When a neutral P vacancy (6-fold site) in HfV6P4 (P-6m2) (33-atom cell) is calculated with DFT-PBEsol, the average DOS within approximately ±0.4 eV of the Fermi level is 0.852 states/eV per atom.
When a (010)-oriented surface of Sr2HgAsSb (Cmc2_1) (film 16.7 angstroms in thickness) is calculated with BLYP+D3, the calculated minimum direct band gap is 0.460 eV.
When TiTaCo6 (Pmm2) is calculated with DFT-r2SCAN (remark: doubtful), the average DOS within approximately ±0.4 eV of the Fermi level is 0.793 states/eV per atom, the spin polarisation of the electronic states near the Fermi level is -47.00 % and the largest on-site spin moment is 1.570 μ_B.
When neutral Al_Mn in MnCu4ZnAl2 (P4/mmm) (32 atoms per supercell) is calculated with PBEsol+DMFT, the largest long-lived d-shell local moment in the paramagnetic state is 3.151 μ_B and the maximum equal-time d-shell moment is 3.359 μ_B.
When Mn substituting for Fe in Sc6FeTe2 (P-62m) (25% Mn) is calculated with DFT-PBEsol, the unit-cell parameter a is 7.608 Å, the lattice parameter c is 3.751 Å, the doped-site bond distance d_avg, averaged over the 6 nearest neighbours is 2.593 Å and the volumetric strain based on volume per atom is 0.238 %.
When KCuH2 (I-42d) is calculated with DFT-r2SCAN, the heat of formation is -0.2 eV atom⁻¹.
We ran r2SCAN+rVV10 on the (100) surface of YMnFeGe2 (I-4m2) (3.9 Å film) and found that its average DOS within approximately ±0.2 eV of the Fermi level is 0.377 states/eV per atom, its spin polarisation of the electronic states near the Fermi level is 67.36 % and its largest on-site spin moment is 3.708 μ_B.
We ran DFT-HSE06 on a (101)-oriented surface of SrCu4Ga4 (I4/m) (film 7.9 angstroms in thickness) (remark: doubtful: it includes the strain energy of another functional's geometry) and found that its specific surface energy is 1.0 J m-2.
When a (100)-oriented surface of CsLiCdTe2 (I-4m2) (film 6.9 angstroms in thickness) is calculated with DFT-HSE06, the calculated bandgap is 2.0 eV.
We ran DFT-HSE06 on Ge substituting for In (site 2 of 3) in Ag3CuIn4Te8 (P-4) (1 in 8) and found that its calculated maximum bandgap in the neighbourhood of the Fermi energy is 0.281 eV and its calculated HOMO-LUMO energy gap ΔEHL is 0.000 eV.
We ran optB88-vdW on neutral V_Sc in YSc2Al3N6 (P-3m1) (48 atoms per supercell) (remark: doubtful: the moment doesn't fit the electron count, so bands are partly filled on this k-mesh) and found that its total magnetic moment per cell is 1.576 μ_B and its largest on-site spin moment is 0.238 μ_B.
When a (100)-oriented surface of Ti3W4 (Fmm2) (film 7.9 angstroms in thickness) is calculated with DFT-r2SCAN, the mean nearest-neighbor separation is 2.608 Å, the geometric slab thickness excluding atomic radii is 6.365 Å and the minimum atomic pair distance r_min is 2.479 Å.
We ran vdW-DF-cx on P_O (2-fold site) in hexagonal potassium lithium sulfate (1/24 substitution) (remark: doubtful: it includes the strain energy of another functional's geometry) and found that its ΔE_sub is 5.9 eV.
When a (100)-oriented surface of Hf2IrSi2 (P4/mbm) (film 9.3 angstroms in thickness) is calculated with DFT-PBEsol, the specific surface energy is 2.3 J m-2.
We ran DFT (LDA) on a (110)-oriented surface of HfZrAuAg (P4mm) (film 12.2 angstroms in thickness) (remark: doubtful: it includes the strain energy of another functional's geometry) and found that its specific surface energy is 1.8 J m-2.
We ran DFT-r2SCAN on BaSrTiSnO6 (F-43m) and found that its crystallographic density Dx is 6.185 g/cm³, its mean nearest-neighbor separation is 2.154 Å, its unit-cell parameter a is 8.060 Å, its average distance from Ba to its 12 nearest neighbors is 2.850 Å and its average distance from Sr to its 12 nearest neighbors is 2.850 Å.
When a (001)-oriented surface of Fr5HF4 (I4/m) (film 12.3 angstroms in thickness) is calculated with DFT-r2SCAN, the calculated minimum direct band gap is 2.993 eV.
When neutral Nb_Mo (site 1 of 3) in NbMo7 (R-3m) (32 atoms per supercell) is calculated with DFT-r2SCAN, the average DOS within approximately ±0.4 eV of the Fermi level is 0.492 states/eV per atom.
We ran DFT-r2SCAN on In4Al2P3As3 (R3) and found that its harmonic average of the effective mass of holes over crystal directions is 0.209 m₀.
We ran DFT-r2SCAN on neutral V_Mg (4-fold site) in CaMg2AsSb (P3m1) (45-site supercell, all Δμ = 0 relative to the elemental phases) (remark: doubtful) and found that its defect formation enthalpy ΔHf is 2.7 eV.
We ran DFT-PBEsol on a (110)-oriented surface of YSc2In2N5 (I4/mmm) (film 7.0 angstroms in thickness) and found that its specific surface energy is 1.0 J m-2.
When a (100)-oriented surface of Mo2RuNi (I4/mmm) (film 3.8 angstroms in thickness) is calculated with DFT (LDA) (remark: doubtful), the average DOS within approximately ±0.2 eV of the Fermi level is 1.042 states/eV per atom.
We ran DFT-PBEsol on neutral V_Se (next to 3 W) in W3MoSe6Te2 (Imm2) (24-site supercell, all Δμ = 0 relative to the elemental phases) (remark: doubtful: it includes the strain energy of another functional's geometry) and found that its defect formation enthalpy ΔHf is 3.1 eV.
When neutral Nb_Mo (next to 8 Mo) in NbMo8 (I4/mmm) (Nb-rich environment, 27 atoms per supercell) is calculated with rev-vdW-DF2 (remark: doubtful: it includes the strain energy of another functional's geometry), the defect formation enthalpy ΔHf is -0.4 eV.